SevenNet-l3i5 (machine-learned potential) gives VPt3Zn2 (P4/mmm) a VRH shear modulus G of 53.97 GPa, a Hill Young's modulus E_H of 146.4 GPa, a stiffness matrix element C11 of 292.6 GPa, a stiffness matrix element C12 of 131.9 GPa, a stiffness matrix element C13 of 136.3 GPa and a stiffness matrix element C33 of 181.2 GPa.
PET-OMat-S (machine-learned potential) predicts that Fe₃Ir₂Pt₄Ni₃ (P2/m, monoclinic) has a VRH shear modulus G of 100.3 GPa, a Hill Young's modulus E_H of 235.0 GPa, a Poisson's ratio ν_H in the Hill approximation of 0.171, a longitudinal wave speed c_L in a polycrystal of 4.038 km/s, a polycrystalline transverse sound velocity of 2.543 km/s and a Debye temperature from elastic constants of 350.4 K.